First-principles data

low-density amorphous InGaZnO<sub>4</sub> (5.53 g/cm³), In atom (bonded to 6 O at 2.08 to 2.37 Å), undefected host, quenched structure no. 7 | HSE06 on r2SCAN geometries (remark: such values missed their lab check, which had only other elements; a learned potential made the glass) | quadrupole coupling C_Q of ¹¹⁵In -299 MHz
orthorhombic NiSi (space group Pnma, #62), Rh at the Ni position | RPBE (remark: not checked against measurements) | formation energy relative to that of Rh's most stable site (extreme Ni-rich limit, where a native defect costs no energy) 0.00 eV | formation energy relative to that of Rh's most stable site (extreme Si-rich limit, where a native defect costs no energy) 0.00 eV | formation energy relative to that of Rh's most stable site (chemical potentials midway between their two extremes) 0.00 eV
gas-phase reaction GaEt3(thf) → GaEt3 + THF, thf: tetrahydrofuran | a collision-limit estimate on r2SCAN-D4//PBE0-D3(BJ) (remark: not checked against measurements; at the collision or kT/h limit) | log10 of an upper bound on the high-pressure rate constant in s⁻¹ (300 °C) 13.1
gas-phase negative ion formation via e⁻ + RhI<sub>4</sub> → RhI<sub>3</sub>⁻ + I | B2GP-PLYP-D3(BJ)//ωB97X-D3(BJ) (remark: not checked against measurements; a ground state's spin is unsure) | thermochemical threshold energy at 0 K -1.69 eV
scission of SiCl<sub>2</sub>F* into SiCl<sub>2</sub>* and F* on the (011) face of IrSi terminated by Si (axes b < a < c) | rev-vdW-DF2 | F-Si distance in the transition state (breaking bond) 1.92 Å | magnitude of the transition state's imaginary frequency (rigid slab) 34 cm-1 | net Bader charge on the adsorbate in the transition state -0.12 e | zero-point correction to the forward barrier -0.02 eV
anatase TiO<sub>2</sub> (space group I4<sub>1</sub>/amd, #141), B at the O position | HSE06 + a hydrogenic model with r2SCAN's band mass (remark: the host's gap is unsure) | transition level above valence band (+4/+3) 3.61 eV | transition level below conduction band (+4/+3) 0.07 eV | transition level above valence band (+3/+2) 3.64 eV | transition level below conduction band (+3/+2) 0.04 eV | transition level above valence band (+2/+1) 3.66 eV | transition level below conduction band (+2/+1) 0.02 eV
H solute at the CSL-matched Ir(111)‖Ti(0001) interface, areal solute density 1/1.02 nm⁻², commensurate 16:13 surface cells, θ = 13.9°, ε(Ti) = 2.7%, 2.7% | RPBE (remark: the same calculation in r2SCAN missed its lab check; an idealized interface, with no sites tried inside the Ti; the interface's composition is only metastable; a lower structure may exist; the conductor would break within itself first) | Rice-Wang change in the work of separation per solute atom (negative if embrittling) (solute on the Ir fracture surface) 0.30 eV
Cu<sub>2</sub>O(100) with 5.6 bridging OH/nm² (model of native copper oxide), butanal adsorbed, surface cell area 1.43 nm² | transition-state theory on HSE06-D3(BJ)//r2SCAN+rVV10 (remark: not checked against measurements) | Arrhenius activation energy of molecular desorption (250 °C) 0.64 eV | log10 of the rate constant of molecular desorption in s⁻¹ (150 °C) 9.1 | log10 of the rate constant of molecular desorption in s⁻¹ (250 °C) 10.6 | log10 of the rate constant of molecular desorption in s⁻¹ (350 °C) 11.6 | log10 of the rate constant of molecular desorption in s⁻¹ (450 °C) 12.3
neutral Mg atom interacting with a neutral Fe atom in vacuum, lowest state found, referenced to the free atoms | scalar-relativistic LDA (remark: not checked against measurements) | interaction energy (0.15 Å apart) 10616.0 eV | interaction energy (0.2 Å apart) 6045.6 eV | interaction energy (0.25 Å apart) 3820.6 eV | interaction energy (0.3 Å apart) 2574.5 eV | interaction energy (0.35 Å apart) 1733.3 eV | interaction energy (0.4 Å apart) 1195.7 eV
bare Cu(111), ordered monolayer of C6H6O (R-OH → RO* + ½ H2, R = phenyl), 4.55 molecules per nm², 2 per cell | BEEF-vdW on rev-vdW-DF2 geometries (remark: this kind of calculation missed its lab check; such changes were mostly too negative) | change in work function on coating -0.70 eV
Br⁻ formation from gaseous POBr by electron-induced ion-pair dissociation, leaving PO⁺ | B2GP-PLYP-D3(BJ)//ωB97X-D3(BJ) (remark: not checked against measurements) | thermochemical threshold energy at 0 K 8.16 eV
amorphous Ta<sub>2</sub>O<sub>5</sub> surface with an OH density of 4.7 nm⁻², reaction O-H* + Ru(C6H6)(chd) → O-Ru(chd)(C6H6·H)* (Ru(C6H6)(chd) = (benzene)(1,3-cyclohexadiene)ruthenium), A = 1.27 nm², P = 10 Pa | transition-state theory on optB88-vdW//r2SCAN+rVV10 (remark: r2SCAN+rVV10 missed its lab check on sticking probabilities; a lower path may exist; one patch of a glass that a learned potential made; the product can fall back, so it assumes a further step that takes 1 s; the slab has a lower form; with estimated vibrations) | log10 of the net rate per site in s⁻¹, ignoring competing reactions (150 °C) -7.6 | log10 of the net rate per site in s⁻¹, ignoring competing reactions (250 °C) -8.1 | log10 of the net rate per site in s⁻¹, ignoring competing reactions (350 °C) -9.2 | log10 of the net rate per site in s⁻¹, ignoring competing reactions (450 °C) -9.9
hydrogenated amorphous SiC with 42 atomic percent hydrogen (simulated as Si<sub>40</sub>C<sub>44</sub>H<sub>60</sub>), one Xe atom, lowest-energy site in one cell, centered 1.5 Å from the nearest atom of the pristine glass, shortest contact Xe–H 2.42 Å | PBE0-D3(BJ) on r2SCAN+rVV10 geometries (remark: not checked against measurements; the glass is a bond-switching model) | solution energy (from the free gas, negative if bound) 0.86 eV
gaseous SiCl3Br, name: bromotrichlorosilane | ωB97M-V without VV10//ωB97X-D3(BJ) | dipole moment 0.12 D | mean static electronic polarizability 12.6 Å³
wurtzite GaN (space group P6<sub>3</sub>mc, #186), Ir at the Ga position, spin-polarized, total moment 0 μB at charge state +2 and 1 μB at charge state +1 | DD-r2SCAN (remark: from an extrapolated curve; such barriers missed their lab check, and real ones can be far lower) | classical capture barrier from the configuration-coordinate curves (electron capture at charge +2) 0.93 eV
wurtzite Al<sub>0.67</sub>Sc<sub>0.33</sub>N(0001) capacitor with short-circuited Pt(111) electrodes, 8 cation planes thick, ordered alloy with zigzag chains of the rarer cation, at -1% biaxial strain, fcc Pt strained to fit the film, abrupt single-domain model | LDA on r2SCAN+rVV10 geometries (remark: not checked against measurements) | out-of-plane electric field in the film (negative if it opposes the polarization) 1.8 MV/cm
cubic AlP (space group F-43m, #216), B_Al at the ISF on the (111) plane, defect charge of 0 | r2SCAN (VASP) | Bader charge of B (on the site nearest the fault plane) 0.5 e | shortest B-P distance (on the site nearest the fault plane) 2.076 Å | displacement of B off its site (on the site nearest the fault plane) 0.00 Å | Bader charge of B (far from the fault) 0.5 e | shortest B-P distance (far from the fault) 2.074 Å | displacement of B off its site (far from the fault) 0.00 Å
β-Si<sub>3</sub>N<sub>4</sub>, C at the N position paired with the H interstitial, charge 0, Cs symmetry, local vibrational mode: the 2nd highest of 2, a bend or wag of H across its bond to C | DFT-r2SCAN (remark: may lie within the host's longitudinal optical band) | isotope shift of the harmonic wavenumber (¹³C in place of ¹²C at the defect's C) -7.8 cm-1
polar o-phase (Pca21) HfO<sub>2</sub> (101) film with 8 layers of metal ions and vacuum on both sides, P ∥ c, 1 H<sub>2</sub>O(ads) per face, 36 Å² cell | r2SCAN+rVV10 (remark: not checked against measurements; it may have no barrier to the lower form; only metastable) | mean bond length in cation layer 1 (counted from the polarization's positive face) 2.082 Å | mean bond length in cation layer 2 (counted from the polarization's positive face) 2.110 Å | mean bond length in cation layer 3 (counted from the polarization's positive face) 2.125 Å | mean bond length in cation layer 4 (counted from the polarization's positive face) 2.117 Å | mean bond length in cation layer 5 (counted from the polarization's positive face) 2.116 Å | mean bond length in cation layer 6 (counted from the polarization's positive face) 2.121 Å
reaction Mo(N(CH3)2)4(g) + 3 (CH3)3CNH2(g) → Mo(s) + 3 CH3C(CH2)CH3(g) + HN(CH3)2(g) + 6 HCN(g) + 10 H2(g) | ωB97M-V with measured sublimation enthalpies (remark: this method missed its lab check) | reaction enthalpy at 298 K 10.64 eV
gaseous MoCl3(PMe3)2, name: trichlorobis(trimethylphosphine)molybdenum | binary-encounter-Bethe (BEB) theory on Hartree-Fock orbitals with an ωB97M-V threshold (remark: not checked against measurements; Hartree-Fock's electronic state may differ from DFT's) | peak total electron-impact ionization cross section 38.1 Å² | electron energy at the peak of the ionization cross section 71 eV
adsorbate-free W(110) surface, ordered monolayer of the carboxylic acid C3H6O2 (R-COOH → RCOO* + ½ H2, R = ethyl) | rev-vdW-DF2 (remark: not checked against measurements; a small difference, which magnifies errors; at one density or more, a carboxylate has bent over, and binds through its carbon too) | reaction energy per added molecule (on going from 3.54 to 4.04 per nm², negative if favourable) -2.5 eV
bare TiN(100), reaction [C2H5S]* + MoO2Cl2 → Cl* + [C2H5S]MoO2Cl at a full inhibitor layer of ethanethiol (bound by EtSH → C2H5S* + ½ H2; 5.0 per nm²), 1.78 nm² cell, gas at 10 Pa | transition-state theory on r2SCAN+rVV10 (remark: not checked against measurements; an upper limit; other bonds change too; with estimated vibrations) | log10 of the net rate per site in s⁻¹, ignoring competing reactions (250 °C) 4.2 | log10 of the net rate per site in s⁻¹, ignoring competing reactions (400 °C) 4.1 | log10 of the net rate per site in s⁻¹, ignoring competing reactions (550 °C) 4.1
AlN in the NaCl (B1) structure containing 16.7% indium on the metal sites, fully relaxed, single Al<sub>40</sub>In<sub>8</sub>N<sub>48</sub> SQS | DFT (LDA) (remark: not checked against measurements) | lattice constant a 4.137 Å
bare Rh(111) slab, surface Rh atom (bonded to 2 H and 9 Rh; 0.1 Å above the adsorbate-free surface's top heavy atom; one of 2 alike) beside reacted Si2H6 (split into H2Si2 (on Rh) and 4 × H (on Rh)), adsorbate coverage of 1.01 per nm² | r2SCAN on r2SCAN+rVV10 geometries (remark: other products may be lower) | Bader charge of Rh (ground state) 0.04 e | Bader charge of Rh (with the core hole, counting its charge) -0.09 e
cubic CoSi<sub>2</sub> (space group Fm-3m, #225), Zr at the Si position | DFT-r2SCAN | relaxation volume (192-site supercell) 13.0 Å³ | distance from the defect atom to the nearest Co atom 2.41 Å | Bader charge of the Zr defect atom 1.52 e
amorphous sp²-bonded BN, reaction B-N + NH3 → B-NH2 + H-N of one molecule with one B-N bond, at one 1.47 Å bond picked as typical, with the attacked B bonded to 3 N, and the leaving N to 3 B at angles of 110° and 122° to the bond | r2SCAN+rVV10 (remark: not checked against measurements; the glass is a bond-switching model; other bonds change too) | energy of the molecule beside the bond before it reacts (relative to the free gas and the empty glass) -0.86 eV
oxidation of the Si-Si bond in the silicon cluster model Si(SiH<sub>3</sub>)F<sub>2</sub>-SiH<sub>3</sub> by aqueous H<sub>2</sub>O<sub>2</sub>/HF, stepwise oxidation mechanism, with 3 additional explicit waters, etchant as a preformed complex at 1 M | ωB97M-V/C-PCM//B3LYP-D4 (remark: this method missed its lab check) | Gibbs energy barrier at 25 °C (largest rise from the reactants or any minimum reached first) 79.8 kJ/mol | log10 of the Eyring rate per bond in s⁻¹ (25 °C, 1 mol/L of preassociated etchant) -1.2
exchange reaction InCl<sub>3</sub>(g) + SiH<sub>2</sub>Cl<sub>2</sub>(g) → InHCl<sub>2</sub>(g) + SiHCl<sub>3</sub>(g) | transition-state theory with Eckart tunneling on PW6B95-D3(BJ)//ωB97X-D3(BJ) (remark: not checked against measurements) | log10 of the rate constant in cm³ molecule⁻¹ s⁻¹ (100 °C, high-pressure limit) -24.0 | log10 of the rate constant in cm³ molecule⁻¹ s⁻¹ (200 °C, high-pressure limit) -22.0 | log10 of the rate constant in cm³ molecule⁻¹ s⁻¹ (300 °C, high-pressure limit) -20.8 | log10 of the rate constant in cm³ molecule⁻¹ s⁻¹ (400 °C, high-pressure limit) -19.9
antipolar orthorhombic (Pbca) Hf<sub>0.5</sub>Zr<sub>0.5</sub>O<sub>2</sub> doped with 6.25 cat.% Gd, charge-compensated by oxygen vacancies on 1.56% of the O sites, ε<sub>xx</sub> = ε<sub>yy</sub> = -3% referred to the polar phase's (111) plane, this phase's own lowest-energy orientation, one SQS realization, Hf<sub>15</sub>Zr<sub>15</sub>Gd<sub>2</sub>O<sub>63</sub> | r2SCAN+rVV10 | effective coordination number of O 3.4 | mean bond length of O 2.121 Å
C-type Y<sub>2</sub>O<sub>3</sub>, Al at the Y position paired with the H interstitial, charge +1, C1 symmetry, local vibrational mode: the highest of 6, mainly a stretch of O-H | DFT-r2SCAN (remark: the structure may be metastable in r2SCAN; rough, as the stretch pulls hard on its neighbours) | harmonic wavenumber 3291 cm-1 | harmonic wavenumber (D in place of the defect's H) 2401 cm-1 | harmonic wavenumber (¹⁸O in place of ¹⁶O at an O 0.98 Å from the defect's H) 3279 cm-1
wurtzite-type Al<sub>0.75</sub>Sc<sub>0.25</sub>N containing 4.17 at.% substitutional arsenic on an anion basis, fully relaxed, single Al<sub>36</sub>Sc<sub>12</sub>N<sub>46</sub>As<sub>2</sub> SQS | DFT-PBEsol (remark: the same calculation in r2SCAN+rVV10 missed its lab check) | optical permittivity perpendicular to c 5.57 | optical permittivity along c 5.90